Simulation summary

Compound, Symmetry, System, Theory, Remark, Result
aluminum nitride, -, "film, in (001) orientation,, thickness ≈ 8 Å, Ga substituted for the outermost Al", rSCAN, -, ionisation energy 4.4 eV
TiSiGe, P2/c, "(0 0 1) surface plane, thickness t = 8.4 Å", revPBE, -, vacuum work function 3.6 eV
BiSbTe3, P1, "neutral Te vacancy (site 9 of 9), 30-atom cell, from the pure elements", PET-MAD-S 1.6+D3(BJ) (machine-learned potential), -, E_f 1.7 eV
Fe3CoPdNi, Amm2, -, PET-OMat-S (machine-learned potential), -, heat of formation 0.0 eV atom⁻¹
ordered Ga0.5Al0.5N, Pmc2_1, -, HSE06@PBE, -, computed bandgap 4.1 eV
Nb, Im-3m, "(111) surface, 9.4 Å film", PBEsol, -, mean distance to the closest neighbouring atom 2.678 Å; film thickness t from the outermost nuclear positions 7.881 Å; shortest interatomic distance 2.560 Å
TaWMo2, Fm-3m, "Fe substituting for Mo, 1 in 16", MACE-MPA-0 (machine-learned potential), -, substitution energy E_sub 0.6 eV
CaMg2Bi2, -, "film, in (11-20) orientation,, thickness ≈ 10 Å, As substituted for the outermost Bi", LDA, -, computed direct band gap 0.590 eV
zinc-blende cadmium telluride, -, "neutral oxygen at an interstitial site (O_i), in the cadmium-rich limit, using a cell of 32 atoms", r2SCAN+D3(BJ), doubtful: it includes the strain energy of another functional's geometry, E_f -0.2 eV
Sn2GeSeTe2, P3m1, -, r2SCAN, -, a 4.297 Å; length of lattice vector c 11.16 Å
sodium hexafluorobismuthate, Fm-3m, "(0 0 1) surface plane, thickness t = 13.0 Å", r2SCAN, -, ionisation energy 10.4 eV
SnSi2CGe2, Imm2, "(1 0 0) surface plane, thickness t = 3.8 Å", PBE, -, computed bandgap 0.8 eV
Na6SbPS8, P-4, -, r2SCAN+D3(BJ), doubtful: it includes the strain energy of another functional's geometry, excess enthalpy over a mechanical mixture of P-421c Na3PS4 and P-421c Na3SbS4 7.606 meV per atom
low quartz (silica), -, "neutral oxygen vacancy defect (VO), in the oxygen-rich limit, using a cell of 27 atoms", MACE-MPA-0 (machine-learned potential), -, E_f 6.0 eV
HfTaTe4, P-3m1, "neutral hafnium vacancy defect (VHf), 24-site supercell, all Δμ = 0 relative to the elemental phases", LDA, doubtful: it includes the strain energy of another functional's geometry, E_f 4.3 eV
Ir4ZnAlB4, C2/m, "neutral B vacancy (site 1 of 2), 30-atom cell, from the pure elements", r2SCAN, doubtful: it includes the strain energy of another functional's geometry, E_f 1.1 eV
MgHfTa2O8, C2, "neutral oxygen vacancy defect (VO) (site 2 of 4), 24-site supercell, all Δμ = 0 relative to the elemental phases", PBE, -, E_f 5.7 eV
indium antimonide-I, -, "(1 1 0) surface plane, thickness t = 13.9 Å", r2SCAN, -, mean distance to the closest neighbouring atom 2.826 Å; film thickness t from the outermost nuclear positions 12.18 Å; shortest interatomic distance 2.811 Å
Al5InGa2P6As2, P1, "neutral Cu interstitial, 32-atom cell, from the pure elements", PET-OMat-S (machine-learned potential), -, E_f 1.4 eV
L12 MgAg3, -, -, WC, -, computed bandgap 0.0 eV
SrZrPd2Sb2, R3m, "neutral zirconium-on-antimony antisite defect (ZrSb) (3-fold site), 24-site supercell, all Δμ = 0 relative to the elemental phases", r2SCAN, doubtful: it includes the strain energy of another functional's geometry, E_f 4.1 eV
Al4AsPS3, P-6m2, -, PET-OMAD-S (machine-learned potential), -, K_0 81 GPa
B3Al2P5, Cm, -, HSE06, -, computed largest energy gap near the Fermi level 1.040 eV; computed energy gap between occupied and unoccupied states 1.040 eV
ZrTiFe2H2, Amm2, "(010) surface, 9.0 Å film", PBE, -, E_surf 1.5 J/m2